Computed values

Formula & Symmetry & Case & Method & E$_{form}$ [eV per atom] \\
\hline
Bi$_2$ILaTe$_4$ & P3m1, No. 156 & - & optB86b-vdW & -0.6 \\
Ag$_2$MnO$_3$ & P4$_1$2$_1$2, No. 92 & - & r2SCAN+U & -0.9 \\
BiRh$_3$Sn$_2$ & P6mm, No. 183 & - & r2SCAN & -0.3 \\
Be$_2$Ni$_3$Zn & P4/mmm, No. 123 & - & r2SCAN & -0.4 \\
BeGa$_2$N$_4$Sn & I$\bar{4}$2m, No. 121 & - & r2SCAN+rVV10 & -0.6 \\
NbSi$_2$Te$_2$Ti & P4mm, No. 99 & - & r2SCAN+rVV10 & -0.6 \\
AlIS & P2$_1$3, No. 198 & - & r2SCAN & -1.0 \\
CuMgSn & Pnma, No. 62 & - & r2SCAN+rVV10 & -0.1 \\
ordered TiGe$_{0.75}$Si$_{0.25}$O$_4$ & P$\bar{4}$2m, No. 111 & - & HSE06 & -2.5 \\
ordered Sr$_4$BeGe$_{0.5}$Si$_{2.5}$B$_2$O$_{14}$ & P1, No. 1 & non-spin-polarized & r2SCAN & -3.1 \\
Bi2FeGaO6 & R3 & - & r2SCAN+U & -1.6 \\
PtGe2 & Pnnm & - & r2SCAN & -0.3 \\